Co_i in amorphous TiO$_2$, mean over the most stable site of each cell / PBEsol on r2SCAN geometries (remark: not checked against measurements; a learned potential made the glass) / (+3/+2) charge transition level above the VBM: 1.29 eV